At the HSE06 ΔSCF on r2SCAN+rVV10 geometries level, a Cl atom (in Cl5W; bonded to W; Cl-W 2.26 Å; one of 2 alike) of reacted WCl6 (split into Cl5W (on Hf and O) and Cl (on Hf)) on bare monoclinic HfO2(-111) (coverage 0.76 per nm²) (remark: not checked against measurements; other products may be lower; less sure, as electrons probably drifted into a level that the hole pulls down) shows a ΔBE(Cl 2p3/2) vs. Cl bonded to W in WCl6(g) of -1.08 eV.